First-principles data

Task: estimate the r2SCAN + spin-orbit coupling result for electrons in Sr2Bi3 [Pnna] (remark: The undoped crystal's own electrons and holes change the coefficient by 10 μV/K or more up to 10²¹ per cm³ at 300 K, up to 10²¹ at 600 K and up to 10²¹ at 900 K, and the second set's often at heavier doping and lower temperature too. Those values hang on the overlap, and on giving electrons and holes the same relaxation time. r2SCAN can close a real gap. HSE06 gives these bands no gap).
Answer: highest power factor over relaxation time (300 K) 0.75 ×10¹⁰ W/(m K² s), highest power factor over relaxation time (600 K) 2.2 ×10¹⁰ W/(m K² s) and highest power factor over relaxation time (900 K) 3.9 ×10¹⁰ W/(m K² s)

Task: estimate the r2SCAN + spin-orbit coupling result for Cu2InAlTe4 [I-42m] (remark: The undoped crystal's own electrons and holes change the coefficient by 10 μV/K or more up to 10¹⁸ per cm³ at 600 K and up to 10¹⁹ at 900 K, and the second set's often at heavier doping and lower temperature too. Those values, of which some even have their sign reversed, hang on the gap, and on giving electrons and holes the same relaxation time. r2SCAN usually makes a gap too narrow. HSE06 gives these bands a gap of 1.00 eV).
Answer: undoped carriers of each sign (300 K) 5e+14 per cm³, undoped carriers of each sign (600 K) 2.2e+17 per cm³ and undoped carriers of each sign (900 K) 2.4e+18 per cm³